Relaxed structures from a DFT study of an As vacancy near the interface of pseudomorphic In0.5Ga0.5P on GaAs(001)

They can include metastable forms and reference structures, such as a clean host or a free molecule. Learned potentials proposed many of the starting structures, and made any amorphous part.

A periodic cell (As95Ga152In40P96, charge -1), relaxed in HSE06:
383
Lattice="11.3359 11.3359 0 -11.3359 11.3359 0 0 0 33.8213" pbc="T T T"
Ga -0.001 -0.001 0.646
Ga -2.835 2.834 0.615
Ga 2.834 2.834 0.615
Ga -5.67 5.668 0.649
Ga -0.001 5.669 0.647
Ga 5.669 5.669 0.647
Ga -2.835 8.503 0.618
Ga 2.834 8.504 0.615
Ga 8.502 8.502 0.615
Ga -5.668 11.336 0.649
Ga 5.667 11.337 0.647
Ga -2.833 14.171 0.618
Ga 2.833 14.171 0.619
Ga 0.001 17.004 0.65
Ga 2.833 19.836 0.619
Ga 0 11.339 0.651
As 1.405 1.438 2.051
As -1.407 4.23 2.051
As -4.263 7.107 2.055
As 1.407 7.107 2.052
As 7.074 7.107 2.054
As -7.074 9.898 2.055
As -1.406 9.899 2.055
As 4.263 9.899 2.054
As -4.261 12.774 2.056
As 1.406 12.777 2.06
As 7.074 12.774 2.053
As -7.073 15.566 2.052
As -1.405 15.567 2.058
As 4.261 15.566 2.058
As 1.407 18.44 2.06
As -1.407 21.235 2.054
Ga 0 2.836 3.493
Ga -2.833 5.668 3.454
Ga 2.834 5.668 3.453
Ga -5.668 8.503 3.499
Ga 0.001 8.502 3.494
Ga 5.669 8.503 3.497
Ga -8.503 11.338 3.453
Ga -2.834 11.336 3.459
Ga 2.835 11.335 3.457
Ga 8.502 11.337 3.456
Ga -5.668 14.171 3.495
Ga 0 14.174 3.506
Ga 5.669 14.169 3.497
Ga -2.834 17.007 3.457
Ga 2.835 17.002 3.464
Ga 0 19.841 3.497
As -4.245 4.259 4.895
As 1.422 4.26 4.894
As -1.42 7.076 4.894
As 4.247 7.076 4.894
As -9.916 9.932 4.896
As -4.246 9.927 4.902
As 1.425 9.923 4.896
As 7.091 9.928 4.899
As -7.091 12.748 4.894
As -1.421 12.744 4.902
As 4.25 12.743 4.899
As 9.914 12.749 4.894
As -4.246 15.596 4.896
As 1.423 15.596 4.913
As -1.424 18.418 4.899
As 4.247 18.416 4.903
Ga 0.002 0.01 6.324
Ga -2.831 2.837 6.32
Ga 2.833 2.836 6.319
Ga -5.663 5.668 6.324
Ga 0.002 5.668 6.322
Ga 5.667 5.667 6.323
Ga -8.503 8.511 6.321
Ga -2.83 8.499 6.32
Ga 2.834 8.494 6.321
Ga 8.503 8.507 6.326
Ga -5.671 11.341 6.324
Ga 0.003 11.329 6.324
Ga 5.671 11.335 6.33
Ga -2.837 14.172 6.32
Ga 2.838 14.158 6.328
Ga 0.001 17.02 6.332
As 1.415 1.428 7.745
As 4.251 4.25 7.741
As -1.413 4.251 7.741
As -4.244 7.083 7.744
As 1.42 7.079 7.745
As 7.084 7.085 7.742
As -7.092 9.929 7.744
As -1.407 9.907 7.743
As 4.255 9.906 7.742
As 9.919 9.932 7.744
As -4.258 12.76 7.744
As 7.088 12.759 7.744
As -1.41 15.585 7.737
As 4.25 15.589 7.739
As 1.43 12.726 7.752
As 1.406 18.456 7.755
Ga 0.013 14.161 9.149
Ga 0.007 2.851 9.177
Ga -2.823 5.666 9.176
Ga 2.831 5.655 9.177
Ga -5.669 8.505 9.15
Ga 0.004 8.488 9.178
Ga 5.664 8.494 9.174
Ga -2.831 11.334 9.15
Ga 2.832 11.288 9.194
Ga 8.51 11.349 9.177
Ga -8.504 11.352 9.179
Ga -5.677 14.174 9.176
Ga 5.666 14.171 9.164
Ga -2.825 17.007 9.159
Ga 2.825 17.016 9.15
Ga 0.007 19.893 9.198
As -1.416 1.445 10.599
As 1.418 4.251 10.609
As -7.108 7.11 10.563
As -1.395 7.07 10.604
As 4.257 7.065 10.595
As 1.444 9.835 10.637
As -4.251 9.918 10.565
As 7.086 9.919 10.577
As -9.944 10.008 10.644
As -1.388 12.733 10.561
As 4.247 12.744 10.574
As -7.104 12.773 10.605
As -4.234 15.58 10.577
As 1.418 15.586 10.567
As 7.076 15.593 10.585
As -1.408 18.437 10.574
Ga -8.511 8.542 11.994
Ga -2.836 8.498 11.987
Ga 8.525 8.526 11.999
Ga -5.664 11.341 11.984
Ga 0.013 11.299 11.989
Ga 5.651 11.319 11.996
Ga -2.795 14.16 11.974
Ga 2.826 14.161 11.992
Ga 8.491 14.177 12.022
Ga -5.643 17.002 12.007
Ga 0.011 17.015 11.988
Ga 5.634 17.016 11.974
Ga 0.019 0.155 12.128
Ga 2.817 2.84 12.074
Ga 0.021 5.666 12.069
Ga 2.822 8.362 12.12
As -1.464 4.287 13.443
As -4.315 7.119 13.38
As -1.383 9.87 13.409
As 4.242 9.893 13.419
As -7.127 9.986 13.411
As 9.923 9.966 13.421
As -4.172 12.705 13.375
As 1.426 12.723 13.404
As 7.063 12.742 13.409
As -7.032 15.573 13.426
As -1.402 15.595 13.4
As 4.229 15.597 13.401
As -4.212 18.42 13.405
As 1.422 18.437 13.403
As 1.326 1.671 13.644
As 1.518 6.839 13.625
Ga -2.915 5.711 14.803
Ga 0.03 8.4 14.795
Ga -5.711 8.545 14.796
Ga 5.684 8.482 14.805
Ga -2.79 11.295 14.836
Ga -8.533 11.44 14.837
Ga -5.581 14.131 14.752
Ga 0.011 14.16 14.796
Ga 5.644 14.17 14.807
Ga -2.807 17.006 14.847
Ga 2.825 17.016 14.838
Ga 0.014 19.874 14.81
Ga 2.823 11.301 14.852
Ga 8.494 11.362 14.85
Ga -0.094 3.312 15.274
Ga 2.938 5.219 15.262
As -7.091 7.122 16.233
As -1.452 7.075 16.212
As 4.304 7.067 16.24
As 1.402 9.845 16.231
As -4.259 9.898 16.226
As 7.077 9.899 16.241
As -9.928 9.953 16.233
As -7.017 12.804 16.201
As -1.388 12.758 16.231
As 4.244 12.756 16.235
As -4.233 15.568 16.23
As 1.407 15.567 16.233
As 7.048 15.563 16.234
As -1.386 18.461 16.234
As -1.444 1.48 16.253
Ga 2.963 3.254 17.248
Ga -0.12 5.266 17.249
Ga 0.026 0.097 17.63
Ga 2.809 8.399 17.648
Ga 0.008 11.302 17.622
Ga 5.627 11.294 17.638
Ga -5.65 11.358 17.624
Ga 0.011 17.016 17.635
Ga 5.646 17.002 17.625
Ga -8.513 8.536 17.652
Ga -2.846 8.481 17.66
Ga 8.545 8.544 17.67
Ga 8.42 14.117 17.704
Ga -2.81 14.172 17.657
Ga 2.824 14.159 17.667
Ga -5.581 17.061 17.662
P 1.396 6.776 18.745
P -9.778 12.889 18.743
P -1.541 4.291 18.933
P 4.266 4.383 18.933
P 4.154 9.943 18.946
P -7.144 10.039 18.937
P -1.467 9.968 18.947
P -4.223 7.003 18.956
P 9.897 10.056 18.954
P 1.47 12.647 18.956
P 7.071 12.627 18.987
P -4.163 12.666 18.955
P -1.454 15.673 18.961
P 4.176 15.67 18.961
P -4.123 18.378 18.982
P 1.475 18.359 18.958
In 0.018 8.356 20.225
In 0.016 2.83 20.285
Ga 2.811 5.657 20.313
In -5.688 8.523 20.348
Ga -8.514 11.472 20.266
In -5.65 14.175 20.332
Ga -2.855 5.658 20.372
In 5.669 8.496 20.359
Ga -2.815 11.317 20.387
Ga 2.818 11.292 20.384
Ga 8.498 11.338 20.397
In 0.008 14.159 20.359
In 5.63 14.159 20.375
Ga -2.798 17.014 20.407
Ga 2.825 17.014 20.391
In 0.009 19.873 20.359
P 1.508 9.815 21.723
P -9.77 9.982 21.724
P -4.145 4.224 21.785
P 1.539 4.229 21.755
P -1.546 7.084 21.763
P 4.101 7.085 21.753
P -4.128 9.899 21.784
P 7.209 9.896 21.796
P 4.096 12.743 21.795
P -7.208 12.799 21.764
P -1.536 12.762 21.789
P 9.807 12.788 21.764
P -4.112 15.573 21.782
P 1.541 15.567 21.793
P -1.517 18.459 21.801
P 4.118 18.454 21.786
In 0.004 11.285 23.144
In 0.002 0.012 23.164
Ga -2.83 2.835 23.204
Ga 2.829 2.849 23.199
In 0.001 5.654 23.162
In 5.656 5.666 23.16
Ga -2.83 8.492 23.2
Ga 2.825 8.483 23.194
Ga 8.503 8.503 23.225
Ga -8.507 8.552 23.181
In -5.676 11.349 23.162
In 5.663 11.331 23.187
Ga -2.829 14.169 23.215
Ga 2.822 14.156 23.221
In 0.01 17.011 23.192
In 5.657 17.006 23.179
P -1.53 4.256 24.616
P 4.136 4.259 24.615
P -4.139 7.076 24.613
P 1.523 7.069 24.612
P -7.197 9.94 24.613
P -1.533 9.913 24.613
P 4.125 9.91 24.608
P 9.813 9.934 24.615
P -4.142 12.748 24.613
P 1.514 12.716 24.604
P 7.199 12.749 24.614
P -9.805 12.755 24.612
P -1.526 15.594 24.62
P 4.13 15.589 24.617
P -4.147 18.409 24.612
P 1.54 18.445 24.604
In 0 2.835 26.032
Ga -2.835 5.666 26.032
Ga 2.83 5.667 26.034
In -5.669 8.506 26.023
In -0.001 8.493 26.03
In 5.661 8.498 26.03
Ga -8.504 11.346 26.032
Ga -2.837 11.332 26.027
Ga 2.829 11.325 26.029
Ga 8.503 11.339 26.033
In -5.67 14.172 26.031
In -0.002 14.155 26.025
In 5.668 14.17 26.031
Ga -2.839 17.003 26.032
Ga 2.833 17.016 26.024
In 0.001 19.844 26.033
P 7.194 9.923 27.45
P 4.135 12.744 27.448
P 1.527 15.592 27.44
P -4.141 4.256 27.456
P 1.528 4.256 27.459
P -1.532 7.077 27.457
P 4.135 7.078 27.458
P -9.805 9.929 27.456
P -4.141 9.923 27.453
P 1.525 9.918 27.456
P -1.534 12.743 27.454
P 9.806 12.749 27.457
P -7.197 12.751 27.458
P -4.141 15.591 27.456
P -1.531 18.418 27.45
P 4.14 18.42 27.451
Ga 2.832 14.172 28.848
In 0 0.002 28.892
Ga -2.836 2.835 28.858
Ga 2.833 2.835 28.86
In -5.67 5.67 28.889
In -0.002 5.668 28.894
In 5.667 5.668 28.892
Ga -8.502 8.504 28.855
Ga -2.836 8.502 28.857
Ga 2.832 8.501 28.859
Ga 8.5 8.502 28.854
In -5.669 11.336 28.891
In -0.002 11.334 28.89
In 5.665 11.335 28.887
Ga -2.836 14.168 28.856
In -0.002 17.001 28.883
P -1.544 4.232 30.297
P 4.125 4.233 30.297
P -4.128 7.104 30.295
P 1.54 7.104 30.297
P -7.21 9.9 30.295
P -1.544 9.9 30.295
P 4.124 9.901 30.294
P 9.792 9.9 30.293
P -9.794 12.772 30.297
P -4.126 12.771 30.295
P 1.541 12.774 30.289
P 7.207 12.771 30.293
P -1.542 15.568 30.292
P 4.123 15.568 30.29
P -4.126 18.44 30.294
P 1.541 18.437 30.288
In -0.001 2.834 31.728
Ga -2.836 5.669 31.697
Ga 2.833 5.669 31.697
In -5.669 8.502 31.729
In -0.001 8.504 31.73
In 5.668 8.503 31.726
Ga -8.502 11.335 31.697
Ga -2.834 11.336 31.697
Ga 2.833 11.339 31.694
Ga 8.5 11.336 31.694
In -5.668 14.17 31.729
In 0 14.171 31.726
In 5.665 14.171 31.725
Ga -2.833 17.004 31.695
Ga 2.832 17.004 31.693
In 0 19.836 31.724
P -4.197 4.334 33.137
P 1.473 4.335 33.138
P -1.475 7.003 33.138
P 4.195 7.003 33.137
P -9.863 10 33.138
P -4.195 10.003 33.139
P 1.473 10.006 33.138
P 7.141 10.003 33.137
P -7.141 12.669 33.138
P -1.473 12.671 33.138
P 4.193 12.671 33.138
P 9.861 12.669 33.136
P -4.193 15.671 33.138
P 1.473 15.671 33.138
P -1.473 18.337 33.138
P 4.193 18.337 33.137

A periodic cell (As95Ga152In40P96, charge -2, net moment 1 μB), relaxed in HSE06:
383
Lattice="11.3359 11.3359 0 -11.3359 11.3359 0 0 0 33.8213" pbc="T T T"
Ga -0.001 0.002 0.641
Ga -2.835 2.837 0.613
Ga 2.833 2.837 0.611
Ga -5.67 5.671 0.646
Ga -0.001 5.67 0.646
Ga 5.667 5.67 0.644
Ga -8.503 8.506 0.61
Ga -2.835 8.505 0.615
Ga 2.833 8.505 0.615
Ga 8.502 8.505 0.611
Ga -5.669 11.339 0.644
Ga -0.002 11.34 0.649
Ga 5.667 11.339 0.645
Ga -2.835 14.173 0.613
Ga 2.832 14.174 0.615
Ga -0.001 17.007 0.643
As 1.402 1.444 2.047
As 7.071 7.113 2.049
As -7.079 9.905 2.048
As -4.267 12.781 2.049
As -7.078 15.572 2.049
As -1.41 15.574 2.049
As 1.402 18.45 2.047
As -1.409 21.24 2.048
As -1.41 4.236 2.05
As -4.267 7.113 2.051
As 1.402 7.112 2.051
As -1.411 9.905 2.053
As 4.259 9.905 2.052
As 1.402 12.783 2.054
As 7.07 12.781 2.05
As 4.257 15.574 2.053
Ga -8.505 11.345 3.449
Ga 8.5 11.345 3.45
Ga -0.002 2.843 3.49
Ga -2.837 5.677 3.451
Ga 2.831 5.677 3.45
Ga -5.673 8.513 3.491
Ga -0.003 8.511 3.493
Ga 5.667 8.511 3.492
Ga -2.84 11.347 3.452
Ga 2.831 11.346 3.453
Ga -5.672 14.179 3.491
Ga -0.005 14.183 3.495
Ga 5.665 14.18 3.492
Ga -2.837 17.013 3.45
Ga 2.828 17.017 3.451
Ga -0.003 19.848 3.49
As -4.251 4.272 4.89
As 1.416 4.272 4.889
As -1.429 7.091 4.891
As 4.241 7.09 4.89
As -9.92 9.94 4.888
As -4.256 9.943 4.891
As 1.416 9.941 4.891
As 7.087 9.939 4.891
As -7.097 12.759 4.889
As -1.432 12.761 4.891
As 4.241 12.76 4.893
As 9.91 12.758 4.889
As -4.253 15.608 4.889
As 1.411 15.616 4.893
As -1.427 18.427 4.889
As 4.238 18.43 4.89
Ga -0.002 0.017 6.317
Ga 2.829 2.85 6.314
Ga -2.836 2.85 6.313
Ga -5.674 5.686 6.314
Ga -0.005 5.684 6.317
Ga 5.661 5.681 6.317
Ga -8.508 8.522 6.316
Ga -2.843 8.52 6.312
Ga 2.829 8.517 6.314
Ga 8.501 8.517 6.315
Ga -5.678 11.354 6.321
Ga -0.008 11.353 6.315
Ga 5.667 11.351 6.318
Ga -2.845 14.186 6.317
Ga 2.827 14.193 6.31
Ga -0.011 17.026 6.327
As 1.409 1.44 7.733
As -1.423 4.269 7.732
As 4.242 4.269 7.733
As -4.264 7.109 7.73
As 1.408 7.106 7.731
As 7.079 7.103 7.73
As -7.099 9.944 7.739
As -1.429 9.94 7.729
As 4.247 9.935 7.731
As 9.918 9.937 7.733
As -4.269 12.779 7.739
As 1.404 12.783 7.724
As 7.084 12.773 7.733
As -1.435 15.607 7.739
As 4.246 15.607 7.731
As 1.41 18.449 7.74
Ga 2.827 11.368 9.143
Ga -0.001 2.862 9.162
Ga -2.842 5.695 9.155
Ga 2.823 5.688 9.162
Ga -5.68 8.526 9.158
Ga -0.012 8.526 9.154
Ga 5.665 8.518 9.157
Ga -8.512 11.368 9.173
Ga -2.85 11.357 9.158
Ga 8.506 11.359 9.162
Ga -5.687 14.193 9.173
Ga -0.017 14.19 9.159
Ga 5.669 14.195 9.156
Ga -2.858 17.021 9.174
Ga 2.829 17.027 9.16
Ga 0.001 19.874 9.171
As 1.404 9.962 10.549
As -1.415 1.447 10.579
As -4.253 4.275 10.574
As 1.406 4.278 10.58
As -7.095 7.112 10.578
As -1.432 7.116 10.568
As 4.243 7.111 10.57
As -4.273 9.946 10.575
As 7.087 9.936 10.568
As -9.933 9.967 10.602
As -7.113 12.796 10.599
As -1.441 12.782 10.576
As 4.254 12.774 10.564
As -4.293 15.618 10.601
As 1.412 15.599 10.569
As -1.415 18.439 10.568
Ga 0.005 0.077 12.049
Ga -2.818 2.871 12.01
Ga 2.814 2.885 12.049
Ga -5.669 5.694 11.999
Ga -0.005 5.712 12
Ga 5.603 5.685 12.047
Ga -8.51 8.536 12.007
Ga -2.854 8.529 12.001
Ga 8.51 8.522 11.992
Ga 2.825 8.55 11.969
Ga -5.691 11.366 12.002
Ga -0.021 11.356 11.991
Ga 5.677 11.362 11.993
Ga -2.87 14.189 12.009
Ga 2.833 14.181 11.995
Ga -0.004 17.016 11.993
As -1.428 4.314 13.424
As -4.255 7.098 13.417
As 1.398 7.173 13.364
As 4.257 9.948 13.395
As -7.117 9.97 13.428
As -1.448 9.96 13.406
As 9.919 9.95 13.412
As 1.423 12.749 13.403
As -4.301 12.788 13.435
As 7.104 12.768 13.408
As -1.426 15.602 13.406
As 4.248 15.603 13.405
As -4.237 18.429 13.397
As 1.418 18.426 13.408
As 1.382 1.526 13.508
As 4.131 4.349 13.508
Ga -5.678 8.531 14.803
Ga -0.093 8.475 14.824
Ga 5.704 8.538 14.794
Ga -2.873 11.352 14.844
Ga -5.756 14.211 14.836
Ga -0.005 14.167 14.803
Ga 5.683 14.191 14.816
Ga -2.841 17.009 14.848
Ga 2.836 17.012 14.846
Ga 0.002 19.855 14.813
Ga -2.791 5.752 14.894
Ga 2.826 11.324 14.853
Ga -8.52 11.402 14.878
Ga 8.534 11.378 14.861
Ga 0.004 3.035 14.986
Ga 2.626 5.782 14.978
As -4.23 4.227 16.233
As -7.07 7.107 16.237
As 4.318 7.141 16.201
As 1.416 9.856 16.218
As 7.102 9.926 16.235
As -1.402 12.76 16.234
As 4.268 12.772 16.227
As -4.264 15.566 16.236
As 1.409 15.563 16.234
As -1.406 18.447 16.239
As 1.403 21.249 16.248
As -1.4 1.473 16.278
As -1.21 6.923 16.321
As -4.262 9.892 16.251
As -7.182 12.874 16.316
Ga 1.207 4.918 16.888
Ga -5.646 5.652 17.622
Ga 5.666 5.674 17.634
Ga -2.746 8.396 17.574
Ga 0.02 11.296 17.615
Ga 5.668 11.331 17.64
Ga -5.705 11.363 17.622
Ga 0.002 17.001 17.636
Ga -0.004 0.01 17.664
Ga -2.817 2.852 17.749
Ga -8.501 8.504 17.666
Ga 2.873 8.457 17.668
Ga 8.502 8.507 17.677
Ga -2.831 14.16 17.659
Ga 2.841 14.159 17.668
Ga 2.61 2.963 17.766
P 1.548 6.785 18.74
P -1.369 4.364 18.804
P -4.157 6.968 18.936
P -1.444 9.936 18.92
P 4.252 4.313 18.984
P -7.134 9.989 18.968
P 4.203 9.991 18.956
P 9.858 9.995 18.977
P -9.886 12.621 19.043
P -4.171 12.638 18.953
P 1.478 12.65 18.951
P 7.128 12.648 18.973
P -1.469 15.661 18.961
P 4.201 15.661 18.957
P -4.187 18.333 18.966
P 1.477 18.332 18.965
In 0.05 8.302 20.174
In -0.075 2.859 20.32
Ga -2.762 5.559 20.295
In -5.632 8.466 20.325
Ga 2.874 5.667 20.356
In 5.669 8.494 20.365
Ga -8.499 11.301 20.419
Ga -2.799 11.276 20.359
Ga 2.828 11.298 20.387
Ga 8.495 11.331 20.412
In -5.633 14.138 20.362
In 0.006 14.149 20.353
In 5.663 14.148 20.369
Ga -2.829 16.994 20.398
Ga 2.844 16.992 20.392
In 0.003 19.831 20.369
P -1.521 7.046 21.729
P 1.522 9.789 21.702
P -4.11 4.209 21.776
P 1.557 4.208 21.752
P 4.142 7.086 21.8
P -9.786 9.866 21.823
P -4.106 9.869 21.777
P 7.212 9.882 21.809
P -7.192 12.75 21.797
P -1.53 12.735 21.777
P 4.112 12.744 21.794
P 9.793 12.757 21.811
P -4.101 15.544 21.805
P 1.546 15.551 21.792
P -1.536 18.427 21.804
P 4.145 18.427 21.786
In 0.019 5.637 23.147
In 0.019 11.258 23.123
Ga -2.796 8.456 23.171
Ga 2.831 8.479 23.199
In -5.648 11.307 23.174
In 5.664 11.321 23.19
Ga -2.81 14.139 23.218
Ga 2.833 14.146 23.221
Ga 8.495 14.15 23.22
Ga -8.503 14.162 23.197
In -5.657 16.982 23.183
In 0.008 16.986 23.188
In 5.687 16.976 23.166
Ga -2.83 19.824 23.233
Ga 2.849 19.807 23.23
In 0.004 22.66 23.188
P -1.52 4.243 24.613
P 4.143 4.238 24.621
P -4.118 7.058 24.604
P 1.531 7.054 24.613
P -7.182 9.906 24.626
P -1.519 9.892 24.603
P 4.129 9.904 24.619
P 9.812 9.911 24.636
P -9.795 12.735 24.622
P -4.126 12.723 24.622
P 1.521 12.698 24.596
P 7.193 12.73 24.635
P -1.517 15.57 24.63
P 4.144 15.576 24.619
P -4.133 18.394 24.633
P 1.538 18.391 24.635
In 0.005 2.821 26.028
Ga -2.822 5.651 26.026
Ga 2.838 5.653 26.029
In -5.647 8.478 26.024
In 0.007 8.479 26.026
In 5.665 8.486 26.032
Ga -8.491 11.323 26.032
Ga -2.819 11.308 26.024
Ga 2.832 11.317 26.032
Ga 8.502 11.322 26.043
In 0.011 14.133 26.025
In -5.66 14.152 26.028
In 5.667 14.157 26.041
Ga -2.826 16.985 26.041
Ga 2.843 16.981 26.04
In 0.008 19.823 26.04
P -4.134 4.246 27.457
P 1.533 4.244 27.457
P -1.525 7.067 27.458
P 4.138 7.067 27.46
P -9.799 9.914 27.459
P -4.129 9.907 27.455
P 1.528 9.907 27.458
P 7.194 9.909 27.461
P -7.19 12.736 27.459
P -1.525 12.727 27.457
P 4.134 12.733 27.459
P 9.81 12.739 27.46
P -4.136 15.575 27.46
P 1.532 15.566 27.455
P -1.524 18.402 27.463
P 4.149 18.403 27.455
In 0.004 5.657 28.89
Ga -8.493 8.491 28.853
Ga -2.827 8.49 28.857
Ga 2.835 8.492 28.858
In -5.659 11.322 28.886
In 0.004 11.321 28.892
In 5.667 11.326 28.891
Ga -8.498 14.161 28.855
Ga -2.829 14.155 28.855
Ga 2.836 14.156 28.861
Ga 8.505 14.162 28.857
In -5.665 16.993 28.889
In 0.007 16.986 28.887
In 5.675 16.993 28.892
Ga -2.833 19.827 28.857
In 0.005 22.663 28.889
P -1.542 4.227 30.296
P 4.127 4.226 30.296
P -4.124 7.097 30.297
P 1.542 7.097 30.297
P -7.206 9.894 30.294
P -1.541 9.892 30.299
P 4.124 9.894 30.298
P 9.794 9.895 30.293
P -9.792 12.766 30.294
P -4.124 12.762 30.295
P 1.541 12.762 30.299
P 7.209 12.766 30.294
P -1.541 15.559 30.294
P 4.127 15.561 30.295
P -4.126 18.432 30.295
P 1.546 18.43 30.29
In 0.002 2.831 31.725
Ga -2.832 5.665 31.696
Ga 2.835 5.665 31.695
In -5.665 8.498 31.726
In 0.003 8.498 31.729
In 5.669 8.498 31.726
Ga -8.499 11.333 31.691
Ga -2.832 11.331 31.696
Ga 2.834 11.332 31.698
Ga 8.502 11.333 31.692
In -5.665 14.165 31.723
In 0.001 14.165 31.728
In 5.67 14.166 31.727
Ga -2.832 16.999 31.692
Ga 2.836 17 31.693
In 0.003 19.832 31.72
P -4.197 4.335 33.137
P 1.472 4.335 33.136
P -1.475 7.002 33.139
P 4.193 7.002 33.137
P -9.864 10.002 33.131
P -4.196 10.003 33.137
P 1.471 10.003 33.14
P 7.14 10.003 33.135
P -7.142 12.67 33.134
P -1.475 12.669 33.138
P 4.193 12.67 33.138
P 9.86 12.67 33.134
P -4.196 15.67 33.135
P 1.472 15.671 33.136
P -1.474 18.338 33.133
P 4.193 18.338 33.135
